Simulation summary

non-crystalline InGaZnO4 formed by cooling at 3 kelvin per picosecond, O atom (neighbours Ga at 1.87 Å (which has 4 O), Zn at 2.13 Å (4 O), In at 2.27 Å (5 O), In at 2.53 Å (4 O); 1.94 Å from the defect) at an O vacancy (charge +1; the missing O was bonded to 2 In and 1 Zn; nearest metals In at 2.0 Å, In at 2.1 Å, Zn at 2.1 Å, Ga at 2.9 Å and Zn at 3.4 Å) by r2SCAN (remark: a learned potential made the glass; this form is never the stable one in HSE06) → net s spin on the atom (in its PAW sphere) 0.008 electrons, net p spin on the atom (in its PAW sphere) 0.031 electrons
amorphous oxide of Ga and Zn in the atomic ratio 1:1, Ga atom (neighbours O at 1.83, 1.86 and 1.97 Å; nearest metal Zn at 2.68 Å; 1.58 Å from the defect) with the most spin in its sphere at an O vacancy (charge +1; the missing O was bonded to 1 Ga and 2 Zn; nearest metals Ga at 1.6 Å, Zn at 1.8 Å, Zn at 2.3 Å, Ga at 3.1 Å and Ga at 3.5 Å) by LAK on r²SCAN geometries (remark: a learned potential made the glass; this form is never the stable one in HSE06) → net s spin on the atom (in its PAW sphere) 0.110 electrons, net p spin on the atom (in its PAW sphere) 0.118 electrons, net d spin on the atom (in its PAW sphere) 0.004 electrons
amorphous In-Ga oxide (In:Ga = 1:1), O atom (neighbours Ga at 1.88 Å (which has 4 O), In at 2.12 Å (6 O), In at 2.25 Å (6 O); 1.91 Å from the defect) at an O vacancy (charge +1; the missing O was bonded to 1 In and 2 Ga; nearest metals Ga at 1.7 Å, Ga at 2.0 Å, In at 2.3 Å, In at 3.5 Å and In at 3.5 Å) by r2SCAN (remark: a learned potential made the glass; this form is never the stable one in HSE06) → net s spin on the atom (in its PAW sphere) 0.007 electrons, net p spin on the atom (in its PAW sphere) 0.076 electrons
amorphous In-Ga oxide (In:Ga = 1:2), In atom (neighbours O at 2.10, 2.15, 2.15, 2.16 and 2.28 Å; nearest metal Ga at 3.01 Å; 2.02 Å from the defect) at an O vacancy (charge +1; the missing O was bonded to 2 In and 2 Ga; nearest metals Ga at 1.7 Å, In at 2.0 Å, In at 2.4 Å, Ga at 2.5 Å and Ga at 3.4 Å) by HSE06 on r²SCAN geometries (remark: a learned potential made the glass; this form is never the stable one in HSE06) → net s spin on the atom (in its PAW sphere) 0.045 electrons, net p spin on the atom (in its PAW sphere) 0.044 electrons, net d spin on the atom (in its PAW sphere) 0.016 electrons
amorphous InGaZnO_x (In/Ga/Zn molar ratio 3/1/2), Zn atom (neighbours O at 1.92, 2.00, 2.05 and 2.05 Å; H at 1.90 Å; nearest metal Ga at 3.00 Å; 1.9 Å from the defect) at interstitial H (charge 0; as H on metal; nearest metals Zn at 1.9 Å, In at 2.1 Å, In at 2.4 Å, Zn at 2.8 Å and In at 3.3 Å) by r2SCAN (remark: a learned potential made the glass; the structure isn't a minimum in HSE06; this form is never the stable one in HSE06) → net s spin on the atom (in its PAW sphere) -0.006 electrons, net p spin on the atom (in its PAW sphere) -0.007 electrons, net d spin on the atom (in its PAW sphere) 0.055 electrons
amorphous oxide of In and Ga in the atomic ratio 2:1, H atom (neighbours Ga at 1.83 Å (which has 4 O), In at 2.03 Å (4 O), In at 2.43 Å (5 O); nearest O at 2.47 and 2.56 Å) at an O vacancy holding one H (charge 0; as H on metal; the missing O was bonded to 2 In and 1 Ga; nearest metals Ga at 1.9 Å, In at 2.2 Å, In at 2.3 Å, In at 3.4 Å and In at 3.5 Å) by r2SCAN (remark: a learned potential made the glass; this form is never the stable one in HSE06) → net s spin on the atom (in its PAW sphere) 0.006 electrons
amorphous In-Ga-Zn oxide (In:Ga:Zn = 5:1:6), In atom (neighbours O at 2.15, 2.15, 2.17, 2.20, 2.20 and 2.31 Å; nearest metal In at 3.13 Å; 5.35 Å from the defect) at an O vacancy (charge +1; the missing O was bonded to 1 In and 2 Zn; nearest metals Zn at 1.9 Å, Zn at 1.9 Å, In at 2.3 Å, Zn at 2.8 Å and Zn at 3.1 Å) by r2SCAN (remark: a learned potential made the glass; it may ionize in a larger cell; this form is never the stable one in HSE06) → net s spin on the atom (in its PAW sphere) 0.004 electrons, net p spin on the atom (in its PAW sphere) 0.002 electrons, net d spin on the atom (in its PAW sphere) 0.001 electrons
amorphous InGaZnO_x (In/Ga/Zn molar ratio 1/3/2), O atom (neighbours Ga at 1.86 Å (which has 4 O), Zn at 1.89 Å (3 O), Ga at 1.99 Å (5 O); 2.43 Å from the defect) at interstitial H (charge 0; as H on metal; nearest metals Zn at 1.7 Å, Zn at 1.9 Å, Zn at 2.7 Å, In at 2.8 Å and Zn at 2.8 Å) by r2SCAN (remark: a learned potential made the glass; this form is never the stable one in HSE06) → net s spin on the atom (in its PAW sphere) 0.003 electrons, net p spin on the atom (in its PAW sphere) 0.088 electrons
amorphous Ga-Zn oxide (Ga:Zn = 1:2), O atom (neighbours Ga at 1.81 Å (which has 3 O), Zn at 1.99 Å (5 O), Zn at 2.03 Å (3 O), Zn at 2.11 Å (4 O); 2.68 Å from the defect) at an O vacancy holding one H (charge 0; as H on metal; the missing O was bonded to 2 Ga and 1 Zn; nearest metals Zn at 1.6 Å, Ga at 1.8 Å, Zn at 3.0 Å, Ga at 3.0 Å and Zn at 3.4 Å) by HSE06 on r²SCAN geometries (remark: a learned potential made the glass; this form is never the stable one in HSE06) → net s spin on the atom (in its PAW sphere) 0.004 electrons, net p spin on the atom (in its PAW sphere) 0.071 electrons
amorphous Ga-Zn oxide (Ga:Zn = 5:1), Ga atom (neighbours O at 1.83, 1.84, 1.86 and 1.88 Å; nearest metal Zn at 2.93 Å; 4.13 Å from the defect) at an O vacancy (charge +1; the missing O was bonded to 2 Ga and 1 Zn; nearest metals Ga at 1.6 Å, Zn at 2.0 Å, Ga at 2.5 Å, Ga at 2.8 Å and Ga at 3.2 Å) by r2SCAN (remark: a learned potential made the glass; this form is never the stable one in HSE06) → net s spin on the atom (in its PAW sphere) 0.003 electrons, net p spin on the atom (in its PAW sphere) 0.003 electrons, net d spin on the atom (in its PAW sphere) 0.001 electrons
amorphous oxide of Ga and Zn in the atomic ratio 2:1, O atom (neighbours Ga at 1.80 Å (which has 3 O), Ga at 1.87 Å (4 O), Ga at 2.05 Å (5 O); 5.49 Å from the defect) at an O vacancy holding one H (charge 0; as H on metal; the missing O was bonded to 2 Ga and 1 Zn; nearest metals Zn at 1.6 Å, Ga at 1.9 Å, Ga at 2.2 Å, Zn at 3.3 Å and Zn at 3.6 Å) by LAK on r²SCAN geometries (remark: a learned potential made the glass; this form is never the stable one in HSE06) → net s spin on the atom (in its PAW sphere) 0.005 electrons, net p spin on the atom (in its PAW sphere) 0.064 electrons
amorphous InGaZnO_x (In/Ga/Zn molar ratio 2/3/1), In atom (neighbours O at 2.03, 2.07, 2.09, 2.21 and 2.28 Å; nearest metal Zn at 2.93 Å; 2.31 Å from the defect) at an O vacancy (charge +1; the missing O was bonded to 1 In and 2 Ga; nearest metals Ga at 1.8 Å, Ga at 2.0 Å, In at 2.3 Å, Ga at 3.4 Å and Zn at 3.6 Å) by r2SCAN (remark: a learned potential made the glass; this form is never the stable one in HSE06) → net s spin on the atom (in its PAW sphere) 0.004 electrons, net p spin on the atom (in its PAW sphere) 0.001 electrons, net d spin on the atom (in its PAW sphere) 0.003 electrons
amorphous InGaZnO_x (In/Ga/Zn molar ratio 1/1/4), O atom (neighbours Zn at 1.92 Å (which has 4 O), Zn at 2.01 Å (4 O), In at 2.18 Å (4 O), In at 2.21 Å (6 O); 3.31 Å from the defect) at an O vacancy (charge +1; the missing O was bonded to 2 In and 2 Zn; nearest metals In at 1.7 Å, Zn at 2.0 Å, Zn at 2.3 Å, Ga at 3.0 Å and In at 3.1 Å) by r2SCAN (remark: a learned potential made the glass; this form is never the stable one in HSE06) → net s spin on the atom (in its PAW sphere) 0.004 electrons, net p spin on the atom (in its PAW sphere) 0.047 electrons
amorphous InGaZnO_x (In/Ga/Zn molar ratio 1/3/6), Zn atom (neighbours O at 2.00, 2.02 and 2.06 Å; nearest metal Zn at 2.72 Å; 2.1 Å from the defect) at an O vacancy (charge +1; the missing O was bonded to 1 Ga and 3 Zn; nearest metals Zn at 1.8 Å, Zn at 2.1 Å, Zn at 2.3 Å, Ga at 2.7 Å and Zn at 2.9 Å) by r2SCAN (remark: a learned potential made the glass; this form is never the stable one in HSE06) → net s spin on the atom (in its PAW sphere) 0.069 electrons, net p spin on the atom (in its PAW sphere) 0.059 electrons, net d spin on the atom (in its PAW sphere) 0.002 electrons
amorphous In-Zn oxide (In:Zn = 2:1), Zn atom (neighbours O at 1.85, 1.86 and 1.92 Å; nearest metal Zn at 3.07 Å; 2.48 Å from the defect) at an O vacancy (charge +1; the missing O was bonded to 1 In and 3 Zn; nearest metals Zn at 1.9 Å, Zn at 2.4 Å, In at 2.4 Å, Zn at 2.5 Å and In at 3.3 Å) by HSE06 on r²SCAN geometries (remark: a learned potential made the glass; this form is never the stable one in HSE06) → net s spin on the atom (in its PAW sphere) 0.007 electrons, net p spin on the atom (in its PAW sphere) 0.016 electrons, net d spin on the atom (in its PAW sphere) 0.008 electrons
amorphous In-Ga-Zn oxide (In:Ga:Zn = 1:4:1), Zn atom (neighbours O at 1.92, 1.94, 2.03 and 2.40 Å; nearest metal Ga at 2.94 Å; 2.0 Å from the defect) at an O vacancy (charge +1; the missing O was bonded to 1 In, 2 Ga and 1 Zn; nearest metals Ga at 1.7 Å, Zn at 2.0 Å, Ga at 2.3 Å, In at 2.4 Å and Ga at 3.5 Å) by HSE06 on r²SCAN geometries (remark: a learned potential made the glass; this form is never the stable one in HSE06) → net s spin on the atom (in its PAW sphere) 0.018 electrons, net p spin on the atom (in its PAW sphere) 0.033 electrons, net d spin on the atom (in its PAW sphere) 0.013 electrons
amorphous InGaZnO_x (In/Ga/Zn molar ratio 1/1/2), In atom (neighbours O at 2.04, 2.13, 2.15, 2.19 and 2.23 Å; H at 2.19 Å; nearest metal In at 3.06 Å; 2.19 Å from the defect) at interstitial H (charge 0; as H on metal; nearest metals Zn at 1.7 Å, In at 2.2 Å, Zn at 2.4 Å, Zn at 2.6 Å and Zn at 3.2 Å) by HSE06 on r²SCAN geometries (remark: a learned potential made the glass; the structure isn't a minimum in HSE06; this form is never the stable one in HSE06) → net s spin on the atom (in its PAW sphere) -0.007 electrons, net p spin on the atom (in its PAW sphere) -0.001 electrons, net d spin on the atom (in its PAW sphere) 0.008 electrons
amorphous InGaZnO_x (In/Ga/Zn molar ratio 3/1/1), In atom (neighbours O at 2.10, 2.11, 2.28 and 2.29 Å; nearest metal Ga at 3.21 Å; 2.12 Å from the defect) with the most spin in its sphere at an O vacancy (charge +1; the missing O was bonded to 4 In; nearest metals In at 2.1 Å, In at 2.2 Å, In at 2.6 Å, In at 2.6 Å and In at 3.7 Å) by HSE06 on r²SCAN geometries (remark: a learned potential made the glass; it may ionize in a larger cell; this form is never the stable one in HSE06) → net s spin on the atom (in its PAW sphere) 0.086 electrons, net p spin on the atom (in its PAW sphere) 0.042 electrons, net d spin on the atom (in its PAW sphere) 0.010 electrons
amorphous In-Ga oxide (In:Ga = 1:5), Ga atom (neighbours O at 1.85, 1.88 and 1.90 Å; nearest metal Ga at 3.18 Å; 2.13 Å from the defect) with the most spin in its sphere at interstitial H (charge 0; as a hydroxyl; nearest metals Ga at 2.1 Å, Ga at 2.4 Å, In at 2.7 Å, Ga at 2.7 Å and Ga at 3.3 Å) by HSE06 on r²SCAN geometries (remark: a learned potential made the glass; this form is never the stable one in HSE06) → net s spin on the atom (in its PAW sphere) 0.153 electrons, net p spin on the atom (in its PAW sphere) 0.122 electrons, net d spin on the atom (in its PAW sphere) 0.013 electrons
Ga2O3 (amorphous), Ga atom (neighbours O at 1.86, 1.93, 1.93 and 1.99 Å; nearest metal Ga at 2.90 Å; 1.85 Å from the defect) at an O vacancy (charge +1; the missing O was bonded to 3 Ga; nearest metals Ga at 1.8 Å, Ga at 1.8 Å, Ga at 2.8 Å, Ga at 3.1 Å and Ga at 3.6 Å) by HSE06 on r²SCAN geometries (remark: a learned potential made the glass; this form is never the stable one in HSE06) → net s spin on the atom (in its PAW sphere) 0.045 electrons, net p spin on the atom (in its PAW sphere) 0.045 electrons, net d spin on the atom (in its PAW sphere) 0.013 electrons
amorphous InGaZnO_x (In/Ga/Zn molar ratio 5/1/3), In atom (neighbours O at 2.15, 2.16, 2.16, 2.19 and 2.29 Å; nearest metal In at 3.13 Å; 2.47 Å from the defect) at an O vacancy (charge +1; the missing O was bonded to 2 In, 1 Ga and 1 Zn; nearest metals Ga at 2.1 Å, In at 2.2 Å, In at 2.5 Å, Zn at 2.5 Å and In at 3.5 Å) by r2SCAN (remark: a learned potential made the glass; the structure isn't a minimum in HSE06; it may ionize in a larger cell; this form is never the stable one in HSE06) → net s spin on the atom (in its PAW sphere) 0.025 electrons, net p spin on the atom (in its PAW sphere) 0.015 electrons, net d spin on the atom (in its PAW sphere) 0.005 electrons
amorphous oxide of In and Zn in the atomic ratio 1:3, In atom (neighbours O at 2.06, 2.10, 2.12, 2.21 and 2.27 Å; nearest metal Zn at 3.09 Å; 4.78 Å from the defect) at an O vacancy (charge +1; the missing O was bonded to 1 In and 3 Zn; nearest metals In at 1.9 Å, Zn at 2.2 Å, Zn at 2.5 Å, Zn at 2.5 Å and In at 3.3 Å) by LAK on r²SCAN geometries (remark: a learned potential made the glass; it may ionize in a larger cell; this form is never the stable one in HSE06) → net s spin on the atom (in its PAW sphere) 0.006 electrons, net p spin on the atom (in its PAW sphere) 0.001 electrons, net d spin on the atom (in its PAW sphere) 0.000 electrons
amorphous InGaZnO_x (In/Ga/Zn molar ratio 2/1/3), O atom (neighbours Zn at 1.95 Å (which has 3 O), Zn at 1.96 Å (4 O), In at 2.18 Å (4 O); 2.54 Å from the defect) at an O vacancy (charge +1; the missing O was bonded to 1 In and 2 Zn; nearest metals Zn at 1.5 Å, In at 2.0 Å, Zn at 2.6 Å, Zn at 3.3 Å and Zn at 3.4 Å) by r2SCAN (remark: a learned potential made the glass; it may ionize in a larger cell; this form is never the stable one in HSE06) → net s spin on the atom (in its PAW sphere) 0.013 electrons, net p spin on the atom (in its PAW sphere) 0.104 electrons
amorphous InGaZnO_x (In/Ga/Zn molar ratio 4/1/1), O atom (neighbours In at 2.11 Å (which has 6 O), In at 2.23 Å (5 O), In at 2.26 Å (6 O), In at 2.48 Å (6 O); 2.39 Å from the defect) at interstitial H (charge 0; as H on metal; nearest metals In at 2.2 Å, In at 2.6 Å, Ga at 2.6 Å, In at 2.7 Å and In at 3.0 Å) by HSE06 on r²SCAN geometries (remark: a learned potential made the glass; the structure isn't a minimum in HSE06; this form is never the stable one in HSE06) → net s spin on the atom (in its PAW sphere) 0.004 electrons, net p spin on the atom (in its PAW sphere) 0.128 electrons